According to HSE, hexagonal ordered AlIn0.5Ga0.5S3 in P-6m2, #187 has a theoretical smallest direct gap of 1.246 eV.
At the GW (G₀W₀@PBE) level, antifluorite Li2Se shows a theoretical smallest direct gap of 5.019 eV.